Q: What does HSE06 give for Ga5N4P (space group R3m)?
A: The density of states within about 0.4 eV of the Fermi level is 0.032 states/eV per atom.

Task: estimate the r2SCAN result for Fe2CrCSn (space group P4/mmm).
Answer: density of states within about 0.4 eV of the Fermi level 0.664 states/eV per atom, spin polarisation near the Fermi level -29.30 % and largest spin moment on one atom 1.738 μB